Relaxed structures from a DFT study of La on Zr's site next to Y on Hf's site in HfZrO4 (Pc)

They can include metastable forms and reference structures, such as a clean host or a free molecule. Learned potentials proposed many of the starting structures, and made any amorphous part.

A periodic cell (Hf23LaO96YZr23), relaxed in HSE06:
144
Lattice="-5.2703 -10.0914 5.0721 -5.2277 5.0457 -10.1443 5.2845 -5.0457 -10.1443" pbc="T T T"
Zr -0.122 -1.188 -17.713
O -1.35 -4.89 -16.486
O -1.371 0.184 -16.45
O -0.662 -2.175 -15.88
Hf -2.428 -6.218 -15.206
Hf 0.212 -3.873 -15.182
Hf -2.41 -1.185 -15.189
O -1.241 -4.807 -13.992
O -3.813 -5.263 -13.936
O -3.789 -0.184 -13.933
O -1.169 0.186 -13.938
O -1.943 -7.342 -13.504
O -4.548 -7.927 -13.404
O -4.508 -2.904 -13.396
O 0.743 -2.848 -13.412
O -1.908 -2.153 -13.354
Zr -2.803 -8.929 -12.682
Zr -5.381 -6.235 -12.67
Zr -2.708 -3.904 -12.664
Zr 2.526 -3.84 -12.651
Zr -0.119 -1.173 -12.672
Zr -2.75 1.177 -12.682
La 0.029 -6.431 -12.641
O -4.012 -10.283 -11.389
O -1.375 -9.901 -11.408
O -4.009 -5.238 -11.4
O 1.297 -5.043 -11.374
O 3.992 -4.823 -11.449
O -3.973 -0.208 -11.405
O -1.373 0.212 -11.405
O -1.399 -4.874 -11.35
O -3.359 -7.897 -10.883
O -5.96 -7.237 -10.854
O 1.938 -2.766 -10.867
O -5.958 -2.26 -10.877
O -0.688 -2.16 -10.86
O -3.346 2.183 -10.867
O -3.316 -2.862 -10.836
O -0.79 -7.319 -10.614
Hf -2.411 -1.178 -10.158
Hf -2.449 -11.265 -10.127
Hf 0.213 -8.983 -10.097
Hf -5.064 -8.924 -10.145
Hf -2.443 -6.23 -10.104
Y 2.795 -6.195 -10.093
Hf -5.046 -3.897 -10.142
Hf 0.195 -3.836 -10.125
Hf -5.015 1.125 -10.132
O -3.81 -10.266 -8.873
O -1.192 -9.906 -8.85
O -3.83 -5.234 -8.859
O -6.453 -4.878 -8.9
O -1.207 -4.831 -8.851
O -3.81 -0.2 -8.882
O -6.433 0.169 -8.865
O -1.178 0.208 -8.889
O 1.364 -5.15 -8.793
O 4.103 -4.826 -8.821
O -4.524 2.196 -8.393
O -1.902 -12.246 -8.332
O -4.534 -7.926 -8.343
O 0.77 -7.899 -8.344
O -7.17 -7.226 -8.347
O -4.56 -2.9 -8.303
O 0.734 -2.804 -8.343
O -7.159 -2.193 -8.304
O -1.918 -2.153 -8.33
O 3.412 -7.269 -8.221
O -1.944 -7.17 -8.208
Zr -5.402 -6.259 -7.651
Zr -0.145 -11.282 -7.579
Zr -2.764 -8.906 -7.587
Zr 2.507 -8.923 -7.563
Zr -0.126 -6.204 -7.623
Zr -8.061 -3.867 -7.629
Zr -2.759 -3.852 -7.613
Zr 2.491 -3.848 -7.582
Zr -5.383 -1.174 -7.604
Zr -0.134 -1.158 -7.624
Zr -2.781 1.2 -7.618
O -6.661 -4.872 -6.392
O -4.021 -0.166 -6.361
O -1.382 0.225 -6.365
O 1.239 -10.287 -6.313
O -4.026 -10.235 -6.33
O -1.38 -9.884 -6.317
O -9.266 -5.285 -6.335
O -4 -5.283 -6.337
O 1.239 -5.246 -6.298
O -1.375 -4.839 -6.312
O -0.699 -12.256 -5.771
O -3.317 -7.892 -5.766
O 1.932 -7.925 -5.755
O -5.972 -7.222 -5.818
O -0.681 -7.216 -5.753
O -8.601 -2.873 -5.832
O 1.918 -2.861 -5.79
O -3.379 -2.843 -5.83
O -5.938 -2.173 -5.751
O -0.703 -2.178 -5.817
O -3.337 2.216 -5.833
Hf -5.153 -3.941 -5.284
Hf -2.429 -1.147 -5.155
Hf 0.183 -13.97 -5.076
Hf -5.069 -8.887 -5.072
Hf 0.206 -8.939 -5.051
Hf -2.343 -6.25 -5.093
Hf -7.703 -6.23 -5.071
Hf 0.194 -3.867 -5.07
Hf -2.442 -11.236 -5.05
O -6.445 -4.894 -3.865
O -3.723 -0.093 -3.883
O -3.823 -10.213 -3.803
O -1.192 -9.883 -3.786
O -9.089 -5.241 -3.812
O -1.162 -4.868 -3.766
O -1.167 0.189 -3.847
O -3.92 -5.054 -3.734
O -4.234 -3.683 -3.375
O -4.52 -7.817 -3.287
O -7.173 -7.217 -3.261
O -1.929 -7.187 -3.268
O 0.704 -2.857 -3.293
O -1.978 -2.108 -3.347
O -1.937 -12.236 -3.244
Zr -0.149 -1.143 -2.585
Zr -2.763 -8.9 -2.529
Zr -0.105 -6.282 -2.525
Zr -5.441 -6.217 -2.476
Zr -2.39 -3.716 -2.249
O -4.034 -10.277 -1.276
O -1.413 -9.923 -1.271
O -3.946 -5.288 -1.225
O -1.305 -5.006 -1.176
O -0.898 -2.488 -1.016
O -3.583 -2.785 -0.927
O -3.336 -7.948 -0.705
O -5.976 -7.217 -0.703
Hf -2.458 -11.266 -0.015
Hf -5.09 -8.921 -0.018
Hf -2.463 -6.285 0.036
O -3.849 -10.275 1.249
O -3.831 -5.241 1.3
O -4.569 -7.91 1.788

A periodic cell (Hf23LaO96YZr23, charge -2), relaxed in HSE06:
144
Lattice="-5.2703 -10.0914 5.0721 -5.2277 5.0457 -10.1443 5.2845 -5.0457 -10.1443" pbc="T T T"
Zr -0.12 -1.186 -17.726
O -1.344 -4.88 -16.499
O -1.364 0.19 -16.445
O -3.279 -2.886 -15.885
O -0.651 -2.158 -15.863
Hf -2.42 -6.22 -15.219
Hf 0.223 -3.86 -15.188
Hf -2.409 -1.182 -15.189
O -1.272 -4.758 -14.009
O -3.827 -5.261 -13.943
O -3.797 -0.185 -13.933
O -1.168 0.198 -13.935
O -2.01 -7.308 -13.503
O -4.572 -7.941 -13.388
O -4.518 -2.883 -13.391
O 0.728 -2.842 -13.397
O -1.919 -2.13 -13.342
Zr -2.786 -8.928 -12.691
Zr -5.382 -6.239 -12.672
Zr -2.741 -3.881 -12.674
Zr -0.123 -1.173 -12.668
Zr -2.751 1.181 -12.675
La -0.024 -6.326 -12.624
Zr 2.538 -3.826 -12.632
O -4.006 -10.277 -11.396
O -1.364 -9.893 -11.419
O -4.028 -5.223 -11.405
O 3.982 -4.778 -11.443
O -4.007 -0.188 -11.407
O -1.379 0.207 -11.397
O 1.311 -5.013 -11.335
O -1.453 -4.803 -11.309
O -3.346 -7.892 -10.876
O 1.927 -2.743 -10.856
O -5.954 -2.196 -10.869
O -3.287 2.161 -10.853
O -5.953 -7.228 -10.842
O -3.34 -2.837 -10.847
O -0.689 -2.145 -10.845
O -0.774 -7.273 -10.568
Hf -5.054 1.169 -10.153
Hf -2.423 -11.255 -10.148
Hf 0.218 -8.957 -10.126
Hf -5.056 -8.918 -10.142
Hf -2.454 -6.214 -10.094
Y 2.793 -6.239 -10.119
Hf -5.058 -3.87 -10.149
Hf 0.189 -3.822 -10.099
Hf -2.432 -1.168 -10.149
O -3.807 -10.263 -8.88
O -1.192 -9.896 -8.856
O -3.841 -5.218 -8.877
O -6.442 -4.863 -8.889
O -3.813 -0.192 -8.875
O -6.44 0.179 -8.89
O -1.195 0.192 -8.878
O 1.366 -5.161 -8.782
O -1.207 -4.838 -8.84
O 4.092 -4.828 -8.821
O -1.902 -12.239 -8.338
O -4.539 -7.915 -8.336
O 0.763 -7.906 -8.337
O -7.167 -7.216 -8.326
O -4.546 -2.877 -8.335
O 0.726 -2.819 -8.308
O -7.165 -2.175 -8.333
O -1.907 -2.164 -8.343
O -4.534 2.177 -8.349
O 3.39 -7.252 -8.179
O -1.967 -7.16 -8.192
Zr -0.141 -11.275 -7.588
Zr -2.771 -8.907 -7.588
Zr 2.5 -8.923 -7.572
Zr -5.401 -6.228 -7.625
Zr -0.133 -6.213 -7.608
Zr -8.032 -3.861 -7.608
Zr -2.758 -3.858 -7.615
Zr 2.493 -3.863 -7.584
Zr -5.389 -1.181 -7.603
Zr -0.145 -1.158 -7.604
Zr -2.784 1.188 -7.608
O -3.989 -5.259 -6.37
O -6.65 -4.877 -6.366
O 1.237 -10.274 -6.328
O -4.031 -10.239 -6.336
O -1.384 -9.887 -6.322
O -9.244 -5.258 -6.331
O 1.247 -5.248 -6.292
O -1.37 -4.844 -6.323
O -4.025 -0.181 -6.338
O -1.397 0.2 -6.337
O -3.323 -2.85 -5.85
O -0.697 -12.248 -5.77
O -5.94 -7.221 -5.79
O -0.662 -7.233 -5.767
O -8.618 -2.854 -5.829
O 1.931 -2.867 -5.772
O -5.961 -2.204 -5.795
O -0.689 -2.18 -5.797
O -3.336 2.22 -5.823
O -3.324 -7.928 -5.748
Hf 0.176 -13.977 -5.078
Hf -5.081 -8.911 -5.06
Hf -7.697 -6.224 -5.08
Hf -2.411 -6.246 -5.098
Hf -5.057 -3.924 -5.142
Hf 0.195 -3.872 -5.067
Hf -2.422 -1.172 -5.079
Hf -2.435 -11.23 -5.048
Hf 0.196 -8.923 -5.049
O -3.701 -0.051 -3.866
O -3.83 -10.262 -3.803
O -1.194 -9.893 -3.786
O -3.82 -5.386 -3.843
O -9.089 -5.242 -3.815
O -6.453 -4.898 -3.842
O -1.185 -4.885 -3.811
O -1.15 0.163 -3.822
O -4.458 -3.099 -3.433
O -7.182 -7.228 -3.266
O -1.91 -7.238 -3.258
O 0.72 -2.87 -3.276
O -1.935 -2.182 -3.279
O -1.941 -12.242 -3.238
O -4.576 -7.962 -3.213
Zr -5.407 -6.236 -2.557
Zr -2.792 -3.934 -2.583
Zr -2.78 -8.908 -2.524
Zr -0.147 -6.24 -2.529
Zr -0.154 -1.186 -2.529
O -4.037 -10.287 -1.255
O -1.416 -9.911 -1.257
O -4.014 -5.31 -1.275
O -1.404 -4.887 -1.261
O -3.51 -2.884 -0.921
O -0.674 -2.247 -0.788
O -3.329 -7.933 -0.697
O -5.975 -7.225 -0.708
Hf -2.461 -11.261 0.004
Hf -5.085 -8.915 0
Hf -2.453 -6.23 -0.003
O -3.825 -10.264 1.268
O -3.838 -5.234 1.267
O -4.573 -7.908 1.803

A periodic cell (Hf23LaO96YZr23), relaxed in DD-r2SCAN (20.5% exact exchange):
144
Lattice="-5.2573 -10.0683 5.0593 -5.2122 5.0342 -10.1186 5.2723 -5.0342 -10.1186" pbc="T T T"
Zr -0.118 -1.182 -17.665
O -1.338 -4.874 -16.441
O -1.359 0.189 -16.407
O -3.283 -2.878 -15.842
O -0.655 -2.164 -15.824
Hf -2.422 -6.201 -15.165
Hf -2.404 -1.18 -15.152
Hf 0.211 -3.865 -15.143
O -1.242 -4.79 -13.958
O -3.81 -5.257 -13.903
O -3.787 -0.191 -13.901
O -1.174 0.193 -13.905
O -1.953 -7.309 -13.452
O -4.545 -7.92 -13.356
O 0.733 -2.849 -13.366
O -4.507 -2.911 -13.348
O -1.913 -2.138 -13.308
Zr -2.743 1.173 -12.65
Zr -2.795 -8.91 -12.649
La 0.039 -6.428 -12.617
Zr -5.366 -6.219 -12.637
Zr -2.699 -3.896 -12.63
Zr 2.521 -3.832 -12.62
Zr -0.119 -1.169 -12.639
O -3.993 -10.261 -11.359
O -1.362 -9.87 -11.377
O -3.992 -5.229 -11.369
O 3.988 -4.807 -11.419
O -3.957 -0.21 -11.376
O -1.363 0.215 -11.374
O 1.297 -5.036 -11.349
O -1.388 -4.859 -11.32
O -3.344 -7.884 -10.839
O -5.939 -7.214 -10.81
O -3.306 -2.86 -10.791
O 1.935 -2.767 -10.823
O -5.938 -2.251 -10.831
O -0.684 -2.151 -10.817
O -3.333 2.174 -10.826
O -0.778 -7.292 -10.566
Hf -2.443 -11.236 -10.1
Hf 0.21 -8.965 -10.069
Hf -5.052 -8.904 -10.116
Hf -2.436 -6.212 -10.079
Y 2.79 -6.184 -10.069
Hf -5.035 -3.892 -10.114
Hf 0.192 -3.834 -10.102
Hf -2.406 -1.174 -10.13
Hf -5.003 1.121 -10.106
O -3.809 -10.25 -8.852
O -6.446 -4.858 -8.879
O -3.809 -0.208 -8.861
O -1.185 0.215 -8.868
O -1.198 -9.876 -8.829
O -3.829 -5.23 -8.838
O 1.352 -5.146 -8.776
O -1.213 -4.813 -8.831
O 4.086 -4.807 -8.8
O -6.426 0.177 -8.844
O -4.522 2.181 -8.362
O -1.906 -12.207 -8.302
O -4.533 -7.92 -8.307
O 0.758 -7.895 -8.308
O -7.161 -7.198 -8.314
O -4.561 -2.908 -8.262
O 0.722 -2.811 -8.309
O -7.149 -2.175 -8.268
O -1.924 -2.136 -8.294
O 3.392 -7.239 -8.182
O -1.95 -7.143 -8.175
Zr -0.144 -11.254 -7.559
Zr -2.757 -8.886 -7.567
Zr -5.389 -6.244 -7.63
Zr -0.128 -6.19 -7.604
Zr -8.04 -3.862 -7.611
Zr -2.751 -3.846 -7.591
Zr 2.483 -3.842 -7.565
Zr -5.37 -1.169 -7.583
Zr -0.134 -1.155 -7.604
Zr -2.773 1.195 -7.599
Zr 2.5 -8.906 -7.542
O -6.638 -4.858 -6.375
O 1.242 -10.266 -6.296
O -4.009 -10.217 -6.312
O -1.37 -9.859 -6.299
O -9.236 -5.276 -6.319
O -3.982 -5.278 -6.315
O 1.242 -5.238 -6.284
O -1.365 -4.825 -6.295
O -4.004 -0.169 -6.345
O -1.372 0.229 -6.346
O -5.954 -7.202 -5.789
O -8.574 -2.871 -5.802
O 1.916 -2.859 -5.763
O -3.367 -2.842 -5.798
O -0.698 -2.169 -5.786
O -3.328 2.209 -5.807
O -0.695 -12.223 -5.741
O -3.305 -7.88 -5.735
O -0.678 -7.196 -5.724
O -5.918 -2.161 -5.714
Hf -5.139 -3.931 -5.27
Hf 0.181 -13.939 -5.061
Hf -5.058 -8.87 -5.059
Hf -7.685 -6.214 -5.058
Hf -2.34 -6.233 -5.078
Hf 0.193 -3.861 -5.058
Hf -2.425 -1.143 -5.139
Hf -2.439 -11.208 -5.036
Hf 0.204 -8.921 -5.037
O -6.436 -4.875 -3.859
O -3.718 -0.091 -3.879
O -3.823 -10.197 -3.795
O -1.199 -9.852 -3.779
O -9.073 -5.236 -3.805
O -1.166 -4.85 -3.76
O -1.173 0.193 -3.837
O -3.908 -5.03 -3.725
O -4.517 -7.808 -3.269
O -4.254 -3.669 -3.348
O 0.692 -2.862 -3.276
O -1.994 -2.094 -3.325
O -1.943 -12.196 -3.223
O -7.165 -7.187 -3.24
O -1.937 -7.156 -3.246
Zr -0.152 -1.142 -2.578
Zr -2.758 -8.881 -2.522
Zr -0.104 -6.268 -2.518
Zr -5.427 -6.2 -2.469
Zr -2.392 -3.72 -2.25
O -4.019 -10.256 -1.272
O -1.404 -9.896 -1.266
O -3.929 -5.281 -1.225
O -1.298 -4.995 -1.173
O -0.892 -2.48 -1.005
O -3.573 -2.791 -0.911
O -3.327 -7.935 -0.688
O -5.958 -7.194 -0.689
Hf -2.455 -11.238 -0.015
Hf -5.08 -8.903 -0.016
Hf -2.457 -6.27 0.037
O -3.849 -10.259 1.242
O -3.833 -5.237 1.293
O -4.569 -7.903 1.796

A periodic cell (Hf23LaO96YZr23, charge -2), relaxed in DD-r2SCAN (20.5% exact exchange):
144
Lattice="-5.2573 -10.0683 5.0593 -5.2122 5.0342 -10.1186 5.2723 -5.0342 -10.1186" pbc="T T T"
Zr -0.114 -1.182 -17.683
O -1.328 -4.865 -16.457
O -1.348 0.193 -16.406
O -3.263 -2.886 -15.831
O -0.641 -2.149 -15.81
Hf -2.41 -6.206 -15.181
Hf 0.225 -3.855 -15.153
Hf -2.4 -1.179 -15.154
O -1.272 -4.742 -13.978
O -3.822 -5.257 -13.913
O -3.792 -0.194 -13.905
O -1.17 0.203 -13.905
O -2.015 -7.278 -13.456
O 0.721 -2.848 -13.355
O -4.565 -7.936 -13.343
O -4.513 -2.89 -13.347
O -1.921 -2.116 -13.299
Zr -2.775 -8.912 -12.663
La -0.017 -6.316 -12.597
Zr -5.364 -6.225 -12.642
Zr -2.731 -3.874 -12.643
Zr 2.535 -3.82 -12.604
Zr -0.12 -1.171 -12.639
Zr -2.742 1.174 -12.647
O -3.984 -10.257 -11.369
O -1.349 -9.866 -11.391
O -4.007 -5.216 -11.378
O 3.981 -4.764 -11.416
O -3.986 -0.194 -11.381
O -1.365 0.209 -11.371
O 1.314 -5.004 -11.311
O -1.439 -4.789 -11.282
O -3.328 -7.88 -10.835
O -5.931 -7.208 -10.801
O -3.326 -2.837 -10.806
O 1.927 -2.743 -10.816
O -5.933 -2.188 -10.829
O -0.683 -2.136 -10.805
O -3.272 2.148 -10.814
O -0.76 -7.247 -10.52
Hf -2.416 -11.229 -10.124
Hf -5.041 -8.901 -10.118
Hf 0.218 -8.941 -10.102
Hf -2.446 -6.197 -10.071
Y 2.787 -6.227 -10.096
Hf -5.044 -3.866 -10.125
Hf 0.19 -3.818 -10.077
Hf -2.425 -1.164 -10.126
Hf -5.039 1.16 -10.129
O -3.804 -10.249 -8.863
O -3.837 -5.215 -8.86
O -6.433 -4.846 -8.871
O -3.811 -0.201 -8.858
O -6.431 0.185 -8.871
O -1.2 0.197 -8.861
O -1.196 -9.867 -8.838
O 1.356 -5.156 -8.768
O -1.211 -4.82 -8.823
O 4.076 -4.81 -8.804
O -1.904 -12.2 -8.309
O -4.535 -7.911 -8.304
O 0.756 -7.903 -8.305
O -7.157 -7.19 -8.295
O -4.542 -2.884 -8.301
O 0.716 -2.826 -8.277
O -7.154 -2.16 -8.3
O -1.912 -2.148 -8.31
O -4.53 2.159 -8.32
O -1.972 -7.133 -8.16
O 3.372 -7.223 -8.143
Zr -0.138 -11.249 -7.572
Zr -2.762 -8.89 -7.572
Zr 2.496 -8.907 -7.554
Zr -5.385 -6.214 -7.608
Zr -0.132 -6.2 -7.594
Zr -8.01 -3.856 -7.592
Zr -2.749 -3.852 -7.597
Zr 2.489 -3.857 -7.569
Zr -5.373 -1.179 -7.585
Zr -0.143 -1.155 -7.588
Zr -2.775 1.182 -7.592
O -3.97 -5.253 -6.356
O -6.625 -4.865 -6.351
O 1.244 -10.257 -6.314
O -4.01 -10.222 -6.321
O -1.371 -9.862 -6.308
O -9.212 -5.252 -6.318
O 1.253 -5.242 -6.281
O -1.357 -4.831 -6.31
O -4.004 -0.187 -6.325
O -1.383 0.203 -6.323
O -5.92 -7.201 -5.762
O -8.59 -2.854 -5.802
O -3.31 -2.852 -5.818
O -5.939 -2.195 -5.764
O -0.683 -2.172 -5.77
O -3.323 2.211 -5.799
O -0.69 -12.217 -5.744
O -3.31 -7.918 -5.721
O -0.655 -7.214 -5.741
O 1.931 -2.867 -5.746
Hf 0.176 -13.947 -5.066
Hf -7.678 -6.211 -5.07
Hf -2.404 -6.232 -5.09
Hf -5.043 -3.921 -5.13
Hf 0.195 -3.868 -5.058
Hf -2.415 -1.167 -5.07
Hf -2.429 -11.203 -5.038
Hf -5.067 -8.895 -5.049
Hf 0.197 -8.907 -5.038
O -3.695 -0.055 -3.864
O -3.828 -10.247 -3.799
O -1.198 -9.864 -3.782
O -3.818 -5.387 -3.843
O -9.073 -5.24 -3.81
O -6.449 -4.882 -3.838
O -1.188 -4.869 -3.808
O -1.154 0.169 -3.817
O -4.466 -3.121 -3.406
O 0.707 -2.877 -3.259
O -1.946 -2.167 -3.261
O -1.944 -12.204 -3.22
O -4.573 -7.957 -3.194
O -7.171 -7.202 -3.249
O -1.912 -7.212 -3.241
Zr -5.392 -6.221 -2.554
Zr -2.781 -3.932 -2.579
Zr -2.771 -8.89 -2.52
Zr -0.145 -6.227 -2.526
Zr -0.154 -1.184 -2.526
O -4.018 -10.27 -1.254
O -1.404 -9.886 -1.256
O -3.994 -5.307 -1.274
O -1.392 -4.876 -1.26
O -3.497 -2.888 -0.91
O -0.666 -2.241 -0.776
O -3.316 -7.922 -0.681
O -5.955 -7.205 -0.695
Hf -2.455 -11.235 0.001
Hf -5.073 -8.898 -0.002
Hf -2.447 -6.217 -0.004
O -3.824 -10.251 1.259
O -3.838 -5.232 1.258
O -4.57 -7.902 1.807

A periodic cell (Hf23LaO96YZr23), relaxed in r2SCAN:
144
Lattice="-5.2808 -10.1022 5.078 -5.2348 5.0511 -10.1561 5.2962 -5.0511 -10.1561" pbc="T T T"
Zr -0.116 -1.187 -17.733
O -1.346 -4.891 -16.499
O -1.367 0.19 -16.464
O -3.297 -2.885 -15.898
O -0.658 -2.174 -15.879
Hf -2.43 -6.223 -15.225
Hf 0.213 -3.879 -15.201
Hf -2.413 -1.184 -15.21
O -3.822 -5.277 -13.955
O -1.242 -4.803 -14.009
O -3.798 -0.194 -13.953
O -1.174 0.196 -13.956
O -1.963 -7.329 -13.502
O -4.567 -7.947 -13.407
O -4.531 -2.922 -13.398
O 0.732 -2.863 -13.415
O -1.925 -2.143 -13.358
Zr -2.805 -8.941 -12.698
La 0.036 -6.447 -12.663
Zr -5.388 -6.24 -12.686
Zr -2.709 -3.909 -12.681
Zr 2.534 -3.847 -12.67
Zr -0.118 -1.174 -12.689
Zr -2.752 1.177 -12.699
O 4.006 -4.819 -11.459
O -4.014 -10.296 -11.398
O -1.372 -9.903 -11.414
O -4.011 -5.247 -11.409
O 1.3 -5.055 -11.389
O -1.396 -4.877 -11.361
O -3.977 -0.212 -11.415
O -1.371 0.216 -11.413
O -3.359 -7.907 -10.877
O 1.946 -2.775 -10.86
O -5.965 -2.261 -10.871
O -0.687 -2.162 -10.856
O -3.347 2.183 -10.863
O -5.966 -7.241 -10.849
O -3.319 -2.867 -10.829
O -0.782 -7.32 -10.605
Hf -5.072 -8.934 -10.157
Hf -5.055 -3.904 -10.155
Hf -2.415 -1.178 -10.17
Hf -2.453 -11.274 -10.141
Hf 0.213 -8.998 -10.107
Hf -2.445 -6.234 -10.119
Y 2.808 -6.202 -10.109
Hf 0.195 -3.845 -10.141
Hf -5.024 1.125 -10.147
O -3.822 -10.287 -8.885
O -1.199 -9.908 -8.86
O -3.84 -5.25 -8.871
O -6.469 -4.872 -8.911
O -1.213 -4.826 -8.865
O -3.822 -0.212 -8.894
O -6.451 0.182 -8.877
O -1.185 0.219 -8.9
O 1.363 -5.165 -8.809
O 4.11 -4.82 -8.833
O -4.547 2.186 -8.394
O -1.919 -12.247 -8.332
O -4.556 -7.949 -8.339
O 0.756 -7.924 -8.337
O -7.196 -7.22 -8.346
O -4.584 -2.919 -8.296
O 0.721 -2.822 -8.341
O -7.185 -2.18 -8.299
O -1.936 -2.142 -8.326
O 3.401 -7.259 -8.208
O -1.961 -7.165 -8.207
Zr -5.411 -6.264 -7.661
Zr -0.144 -11.293 -7.588
Zr -2.768 -8.917 -7.598
Zr 2.511 -8.936 -7.573
Zr -0.127 -6.21 -7.636
Zr -8.074 -3.874 -7.642
Zr -2.762 -3.859 -7.622
Zr 2.496 -3.854 -7.594
Zr -5.392 -1.173 -7.615
Zr -0.134 -1.158 -7.635
Zr -2.785 1.199 -7.63
O -6.669 -4.873 -6.395
O -4.026 -0.17 -6.365
O -1.382 0.23 -6.367
O -4.029 -10.254 -6.333
O 1.245 -10.302 -6.316
O -1.379 -9.89 -6.319
O -9.278 -5.295 -6.34
O -4 -5.298 -6.335
O 1.245 -5.258 -6.304
O -1.372 -4.84 -6.317
O -0.697 -12.265 -5.759
O -3.32 -7.905 -5.754
O -5.981 -7.229 -5.809
O -8.612 -2.878 -5.822
O 1.925 -2.866 -5.783
O -3.381 -2.85 -5.819
O -0.702 -2.178 -5.806
O -3.343 2.219 -5.827
O -0.682 -7.224 -5.745
O -5.945 -2.172 -5.734
Hf -5.158 -3.946 -5.289
Hf -2.436 -1.149 -5.161
Hf 0.185 -13.986 -5.084
Hf -2.448 -11.245 -5.057
Hf 0.207 -8.952 -5.059
Hf -5.08 -8.9 -5.082
Hf -2.346 -6.256 -5.101
Hf -7.717 -6.234 -5.08
Hf 0.195 -3.873 -5.079
O -6.463 -4.889 -3.872
O -3.731 -0.094 -3.893
O -1.175 0.196 -3.852
O -3.836 -10.233 -3.809
O -1.199 -9.882 -3.792
O -9.109 -5.256 -3.819
O -1.164 -4.865 -3.776
O -3.919 -5.053 -3.733
O -4.281 -3.665 -3.355
O -4.542 -7.835 -3.283
O -7.202 -7.209 -3.253
O -1.953 -7.175 -3.259
O 0.694 -2.872 -3.29
O -2.003 -2.1 -3.338
O -1.955 -12.236 -3.236
Zr -0.149 -1.146 -2.591
Zr -2.769 -8.911 -2.533
Zr -0.104 -6.287 -2.532
Zr -5.452 -6.22 -2.479
Zr -2.407 -3.732 -2.26
O -4.04 -10.291 -1.275
O -1.413 -9.929 -1.267
O -3.952 -5.303 -1.224
O -1.308 -5.012 -1.176
O -0.891 -2.487 -1.005
O -3.585 -2.802 -0.905
O -3.341 -7.96 -0.687
O -5.985 -7.222 -0.688
Hf -2.464 -11.276 -0.017
Hf -5.103 -8.933 -0.019
Hf -2.468 -6.291 0.034
O -3.861 -10.296 1.246
O -3.847 -5.258 1.3
O -4.594 -7.933 1.803
